Calculated properties

DFT-PBE predicts that a 2D sheet of MoW₂Se₃Te₃ (remark: doubtful: it includes the strain energy of another functional's geometry) has an energy of mixing from WSeTe and MoSeTe as such sheets of -1.766 meV/atom.
optB88-vdW gives Hf₂SSe₂Te in P3m1, #156 (remark: doubtful: it includes the strain energy of another functional's geometry) an energy of formation of -1.4 eV/atom.
DFT-PBEsol gives zinc monoxide in P4₂/mnm, #136 an energy of formation of -1.4 eV/atom. As measured, ZnO (hexagonal, P63mc) has a formation enthalpy of -350.5 kJ/mol (298 K).
LAK gives C substituting for N (next to 3 Hf and 3 Ti) in Hf2Ti3NbN6 in C2/m (16.7% C) a density of states within about 0.4 eV of the Fermi level of 0.356 states/eV per atom.
DFT-PBEsol gives the (11-20) surface of Al3As2Sb in P3m1 (8.3 Å film) a mean distance to the nearest neighbour of 2.479 Å, a distance between the film's outermost nuclei of 7.258 Å and a shortest distance between two atoms of 2.432 Å.
DFT-r2SCAN predicts that the (100) surface of α-cristobalite GeO2 in P41212 (9.9 Å film) has an electron affinity of 4.8 eV.
AM05 predicts that neutral V_P in InGaPAs in R3m, #160 (28-atom cell, from the pure elements) (remark: doubtful: it includes the strain energy of another functional's geometry) has a defect formation energy of 2.6 eV.
DFT-PBEsol gives Mg₃Zn₃Te₅Se in P31m, #157 a volume of 29 Å³/atom.